First-principles data

HSE06+BSE run on GeH3Cl [Cmc21], +1% biaxial strain in the (001) plane finished: binding energy Eb of the lowest-energy direct exciton = 1.586 eV, spectral position of the lowest-energy bright exciton = 4.709 eV, RI at 589 nm (incl. excitons) = 1.777
HSE06+BSE run on NaLaZr2O6 [R3], uniaxial strain ∥ [1-100]: -2.25% (remark: doubtful) finished: binding energy Eb of the lowest-energy direct exciton = 0.637 eV, spectral position of the lowest-energy bright exciton = 5.057 eV, RI at 589 nm (incl. excitons) = 2.174
G0W0+BSE run on CsPbCO3F [P-6m2] finished: binding energy Eb of the lowest-energy direct exciton = 0.707 eV, RI at 589 nm (incl. excitons) = 1.891
HSE06+BSE run on LiNbO3-type MgTiO3, ε_biax = -1% in the (0001) plane finished: binding energy Eb of the lowest-energy direct exciton = 0.887 eV, spectral position of the lowest-energy bright exciton = 4.619 eV, RI at 589 nm (incl. excitons) = 2.270 [experiment: unstrained MgTiO3 (geikielite (hexagonal), R-3): refractive index = 2.19 (mean index)]
HSE06+BSE run on orthorhombic SiS2 finished: binding energy Eb of the lowest-energy direct exciton = 1.295 eV, power reflection coefficient at 589 nm = 13.20 %, real part of the complex refractive index at 589 nm = 2.142
HSE06+BSE run on Tl2SnF2Cl4 [C2/m], ε_biax = -1% in the (001) plane finished: binding energy Eb of the lowest-energy direct exciton = 0.920 eV, RI at 589 nm (incl. excitons) = 2.143
HSE06+BSE run on Rb2MgCdF6 [Fm-3m] finished: binding energy Eb of the lowest-energy direct exciton = 1.651 eV, RI at 589 nm (incl. excitons) = 1.565
HSE06+BSE run on C2H5N3O3 [Cc], under an applied pressure of 1 GPa finished: binding energy Eb of the lowest-energy direct exciton = 2.389 eV, spectral position of the lowest-energy bright exciton = 3.726 eV
HSE06+BSE run on cadmium dolomite (CdMgC2O6) finished: binding energy Eb of the lowest-energy direct exciton = 2.296 eV, spectral position of the lowest-energy bright exciton = 5.444 eV, RI at 589 nm (incl. excitons) = 1.776
HSE06+BSE run on MnRe2O8 [P-3m1] (remark: not the ground state) finished: binding energy Eb of the lowest-energy direct exciton = 1.285 eV, spectral position of the lowest-energy bright exciton = 2.779 eV, RI at 589 nm (incl. excitons) = 2.065
HSE06+BSE run on GeF4 [C2/c] finished: binding energy Eb of the lowest-energy direct exciton = 3.766 eV, spectral position of the lowest-energy bright exciton = 5.293 eV, RI at 589 nm (incl. excitons) = 1.440
HSE06+BSE run on RbLi2BrCl2 [Immm], uniaxial strain ∥ [010]: -0.8% finished: binding energy Eb of the lowest-energy direct exciton = 0.880 eV, spectral position of the lowest-energy bright exciton = 5.264 eV, RI at 589 nm (incl. excitons) = 1.829
G0W0+BSE run on monoclinic AlNbO4 finished: binding energy Eb of the lowest-energy direct exciton = 1.105 eV, spectral position of the lowest-energy bright exciton = 5.511 eV, RI at 589 nm (incl. excitons) = 1.984
HSE06+BSE run on SrO2 [Pnma], ε_biax = +1% in the (010) plane finished: binding energy Eb of the lowest-energy direct exciton = 2.754 eV
G0W0+BSE run on In6WO12 [R-3] (remark: doubtful: the k-mesh, or the interpolation on it, may be too coarse) finished: binding energy Eb of the lowest-energy direct exciton = 0.508 eV
HSE06+BSE run on Sr2SnF8 [C2/m] finished: binding energy Eb of the lowest-energy direct exciton = 1.805 eV, spectral position of the lowest-energy bright exciton = 5.098 eV, energy at which optical absorption first reaches 10 per micrometre = 5.082 eV, power reflection coefficient at 589 nm = 3.980 %, real part of the complex refractive index at 589 nm = 1.498